DFT results

tetragonal CuAl [P4/mmm, no. 123]; r²SCAN; density of states within about 0.2 eV of the Fermi level: 0.274 states/eV per atom